Simulation summary

Sn3BaO4 (space group P-62c) was studied in DFT-r2SCAN, where its cell volume per atom equals 19.5 Å³/atom.